First-principles data

Formula & Case & Theory & Remark & Fermi-referenced Ru 3d5/2 XPS binding energy calibrated to a single measured peak [eV] & Ru 3d5/2 CLS relative to the substrate component [eV] \\
\hline
Ru(0001) (clean surface) & surface Ru atom (bonded to 9 Ru, and to Br of the adsorbate; level with the adsorbate-free surface's top heavy atom; one of 4 alike) beside intact adsorbed TiBr4, coverage 0.99 per nm² & PBEsol ΔSCF on r2SCAN+rVV10 geometries & its lab check passed, but had no case like this; partly dissociated, with a bond stretched by over 18% & 279.67 & -0.32 \\